DFT results

tetragonal Sc5Pd4Au [P4/mmm]
functional: DFT-r2SCAN
shear modulus: 39.0 GPa
Young's modulus: 106 GPa
Poisson ratio: 0.35
density: 7.74 g/cm³
hydrostatic bulk modulus: 121 GPa
universal anisotropy index: 0.09

hexagonal ZrFe6Ge6 [P6/mmm]
functional: DFT-r2SCAN
shear modulus: 89.5 GPa
Young's modulus: 223 GPa
Poisson ratio: 0.24
density: 7.92 g/cm³
hydrostatic bulk modulus: 144 GPa
universal anisotropy index: 0.20

triclinic C14H11LiO4 [P-1]
functional: r2SCAN+rVV10
shear modulus: 4.5 GPa
Young's modulus: 12.0 GPa
Poisson ratio: 0.34
density: 1.45 g/cm³
hydrostatic bulk modulus: 11.3 GPa
universal anisotropy index: 10

rhombohedral SrCaLa2In4 [R-3m]
functional: DFT-r2SCAN
shear modulus: 22.2 GPa
Young's modulus: 56.7 GPa
Poisson ratio: 0.28
density: 5.80 g/cm³
hydrostatic bulk modulus: 42.7 GPa
universal anisotropy index: 2.4